Computed values

According to r²SCAN+U, CrGaCdO4 [Imma, #74] has a conduction-band effective mass of 0.33 mₑ.